At the r2SCAN+rVV10 level, ZrN(100) + 2.4 Br/nm² (adsorbed on the bare surface) (0.84 nm² cell) shows a work function of 4.62 eV and a change in work function from the unmodified surface of 2.34 eV.